Simulation summary

a ferroelectric o-phase (Pca21) Hf0.5Zr0.5O2 (001) layer between two grounded Ta-terminated TaN (111) contacts (single-domain ordered alloy with 8 cation layers, abrupt contacts to rock-salt TaN strained to the film's lattice, zero of polarization at cubic fluorite, polarized away from the top contact, where 1/2 H is added per outermost cation) was studied in TASK on r2SCAN+rVV10 geometries (remark: the same calculation in HSE06 missed its lab check), where its Φ_n (P pointing away from the interface) equals 1.13 eV, its E_C − E_F at the interface that the polarisation points towards equals 2.18 eV, its depth of the valence-band maximum below the electrode Fermi level (P away from the interface) equals 4.23 eV and its E_F − E_V at the interface that the polarisation points towards equals 3.18 eV.
Within TASK on r2SCAN+rVV10 geometries, a RuAl(110)/FE-Hf0.5Zr0.5O2(001) (Pca2_1)/RuAl(110) junction at zero bias (short circuit) (8 cation planes thick, ordered alloy, CsCl-type RuAl strained to fit the film, abrupt single-domain model, polarization counted from cubic fluorite, with 1/2 O removed and 1/2 N added for each outermost cation at its top interface, polarized toward the top interface) (remark: the same calculation in HSE06 missed its lab check) is found to have a Φ_n (P pointing away from the interface) of 1.97 eV, an E_C − E_F at the interface that the polarisation points towards of 2.02 eV, a depth of the valence-band maximum below the electrode Fermi level (P away from the interface) of 3.37 eV and an E_F − E_V at the interface that the polarisation points towards of 3.32 eV.
Within LDA on r2SCAN+rVV10 geometries, a shorted capacitor of polar (Pca21) Hf0.5Zr0.5O2 (111) between Ir(111) electrodes (6 cation planes thick, ordered alloy, fcc Ir strained to fit the film, abrupt single-domain model, polarization counted from cubic fluorite, with 1/2 O added for each outermost cation at its top interface, polarized toward the top interface) (remark: the same calculation in HSE06 missed its lab check) is found to have a Φ_n (P pointing away from the interface) of 1.84 eV, an E_C − E_F at the interface that the polarisation points towards of 2.22 eV, a depth of the valence-band maximum below the electrode Fermi level (P away from the interface) of 2.15 eV and an E_F − E_V at the interface that the polarisation points towards of 1.77 eV.
Within LDA on r2SCAN+rVV10 geometries, a shorted capacitor of wurtzite Al0.67Sc0.33N (0001) between Ti-ended TiN(111) electrodes (8 cation planes thick, ordered alloy with zigzag chains of the rarer cation, rock-salt TiN strained to fit the film, single domain, with 1/3 F added for each outermost cation at its top interface, polarized away from the top interface) (remark: the same calculation in HSE06 missed its lab check; the electrode is strained by up to 5.6%; an interface reacted; a band edge is near the Fermi level in r2SCAN+rVV10, so carriers may spill into the film) is found to have a Φ_n (P pointing away from the interface) of 0.07 eV, an E_C − E_F at the interface that the polarisation points towards of 1.47 eV, a depth of the valence-band maximum below the electrode Fermi level (P away from the interface) of 2.69 eV and an E_F − E_V at the interface that the polarisation points towards of 1.29 eV.
Within LDA on r2SCAN+rVV10 geometries, a shorted capacitor of wurtzite Al0.67Sc0.33N (0001) between Ru(0001) electrodes (8 cation planes thick, ordered alloy with zigzag chains of the rarer cation, hcp Ru strained to fit the film, abrupt single-domain model, with 2/3 N added for each outermost cation at its top interface, polarized toward the top interface) (remark: the same calculation in HSE06 missed its lab check) is found to have a Φ_n (P pointing away from the interface) of 1.10 eV, an E_C − E_F at the interface that the polarisation points towards of 1.74 eV, a depth of the valence-band maximum below the electrode Fermi level (P away from the interface) of 1.69 eV and an E_F − E_V at the interface that the polarisation points towards of 1.05 eV.
a ferroelectric o-phase (Pca21) Hf0.5Zr0.5O2 (001) layer between two grounded Ti-terminated TiN (111) contacts (film 8 cation planes thick, ordered alloy, rock-salt TiN strained in-plane to the film, abrupt one-domain model, polarization measured against cubic fluorite, Mo-for-metal substitution in the electrode's first plane at the top interface, polarization away from the top interface) was studied in HSE06 band edges on the r2SCAN+rVV10 line-up (remark: this method missed its lab check; the film became distorted at an interface), where its Φ_n (P pointing away from the interface) equals 1.79 eV, its E_C − E_F at the interface that the polarisation points towards equals 0.82 eV, its depth of the valence-band maximum below the electrode Fermi level (P away from the interface) equals 3.94 eV and its E_F − E_V at the interface that the polarisation points towards equals 4.91 eV.
the short-circuited Pt/o-Hf0.5Zr0.5O2/Pt heterostructure (polar Pca2_1 phase, all layers (111)-oriented) (6 cation planes thick, ordered alloy, fcc Pt strained to fit the film, abrupt single-domain model, polarization counted from cubic fluorite, with Ta in place of all the outermost cations and 1/2 O added for each outermost cation at its top interface, polarized toward the top interface) was studied in HSE06 band edges on the r2SCAN+rVV10 line-up (remark: this method missed its lab check; an electrode reconstructed), where its Φ_n (P pointing away from the interface) equals 2.69 eV, its E_C − E_F at the interface that the polarisation points towards equals 2.41 eV, its depth of the valence-band maximum below the electrode Fermi level (P away from the interface) equals 3.05 eV and its E_F − E_V at the interface that the polarisation points towards equals 3.33 eV.
a TaC(110)/FE-Hf0.5Zr0.5O2(001) (Pca2_1)/TaC(110) junction at zero bias (short circuit) (thickness: 8 cation planes, alloy: ordered, electrodes: TaC (B1) strained to the film, model: abrupt single-domain, P reference: cubic fluorite) was studied in PBEsol on r2SCAN+rVV10 geometries (remark: the same calculation in HSE06 missed its lab check), where its Φ_n (P pointing away from the interface) equals 1.80 eV, its E_C − E_F at the interface that the polarisation points towards equals 0.67 eV, its depth of the valence-band maximum below the electrode Fermi level (P away from the interface) equals 2.20 eV and its E_F − E_V at the interface that the polarisation points towards equals 3.33 eV.
Within TASK on r2SCAN+rVV10 geometries, a short-circuit capacitor model of (001) ZrO2 in the monoclinic P21/c structure, contacted on both sides by RuO2(100) with O termination (8 cation planes thick, clamped to the polar phase's lattice, twofold axis a along the polar phase's long axis, rutile RuO2 strained to fit the film, abrupt single-domain model) (remark: the same calculation in HSE06 missed its lab check; an electrode reconstructed) is found to have an interfacial E_C − E_F (top and bottom average) of 3.09 eV and a Φ_Bp (mean of top and bottom interfaces) of 1.87 eV.
a shorted capacitor of tetragonal (P4mm) BaTiO3 (001) between Al(001) electrodes (16 cation planes thick, ending in TiO2 below and BaO above, fcc Al strained to fit the film, started as one domain, polarized toward the top interface, polarity named as it started) was studied in TASK on r2SCAN+rVV10 geometries (remark: the same calculation in HSE06 missed its lab check; the film split into two opposed domains, so its polarization and field are only means; an electrode reconstructed; carriers spilled into the film in r2SCAN+rVV10, so barriers and fields reflect a pinned band edge, not the interface; rough, as the potential in the film isn't linear), where its Φ_n (P pointing away from the interface) equals -0.18 eV, its E_C − E_F at the interface that the polarisation points towards equals -0.57 eV, its depth of the valence-band maximum below the electrode Fermi level (P away from the interface) equals 2.73 eV and its E_F − E_V at the interface that the polarisation points towards equals 3.12 eV.
a shorted capacitor of wurtzite Al0.67Sc0.33N (0001) between Au(001) electrodes (8 cation planes thick, ordered alloy with zigzag chains of the rarer cation, fcc Au strained to fit the film, abrupt single-domain model) was studied in TASK on r2SCAN+rVV10 geometries (remark: the same calculation in HSE06 missed its lab check), where its Φ_n (P pointing away from the interface) equals 2.53 eV, its E_C − E_F at the interface that the polarisation points towards equals 1.85 eV, its depth of the valence-band maximum below the electrode Fermi level (P away from the interface) equals 1.21 eV and its E_F − E_V at the interface that the polarisation points towards equals 1.88 eV.
a ferroelectric Pca2_1 ZrO2(001) film sandwiched between Mo(110) electrodes under short-circuit conditions (8 cation planes thick, bcc Mo strained to fit the film, abrupt single-domain model, polarization counted from cubic fluorite, with 1/2 O removed and 1/2 N added for each outermost cation at its top interface, polarized away from the top interface) was studied in r2SCAN+rVV10 (remark: the same calculation in HSE06 missed its lab check), where its Φ_n (P pointing away from the interface) equals 1.29 eV, its E_C − E_F at the interface that the polarisation points towards equals 1.37 eV, its depth of the valence-band maximum below the electrode Fermi level (P away from the interface) equals 3.12 eV and its E_F − E_V at the interface that the polarisation points towards equals 3.03 eV.